First-principles data

When SrMgAg2Al2 in C2/m is calculated with AM05, the DOS within ~0.4 eV of EF is 0.410 states/eV per atom.